Simulation summary

| Formula | Space group | Case | Functional | Result |
|---|---|---|---|---|
| ZrTi3N4 | Cmmm | +1.6% biaxial strain in the (001) plane, other dimensions held | PET-MAD-S 1.6 (machine-learned potential) | E(ε) − E(0) 9.058 meV atom⁻¹; average in-plane normal stress (+ tensile, − compressive) 8.645 GPa |
| Sr3VSn2O9 | C2/c | - | r²SCAN | max. atomic spin moment ms 0.980 Bohr magnetons |